Computed values

| formula | space group | functional | remark | result |
|---|---|---|---|---|
| IrNiGe | P4/nmm | HSE06 | - | density of states within about 0.2 eV of the Fermi energy 0.607 states/eV per atom |
| In4Ga3N7 | R3m | PET-OMAD-S (machine-learned potential) | - | elastic constant C44 53.02 GPa; ν_VRH 0.309; empirical Vickers hardness estimate 9.635 GPa; longitudinal wave speed cL in a polycrystal 5.905 km s⁻¹; polycrystalline transverse sound velocity 3.104 km s⁻¹; θD^el 431.6 K |
| cubic antiperovskite Mg3NAs | - | TM | - | mean atomic volume 14.7 A^3/atom |
| BeZnTe2 | I-42d | HISS | without LO-TO splitting | highest phonon wavenumber at q = 0 (without LO–TO splitting) 481 1/cm |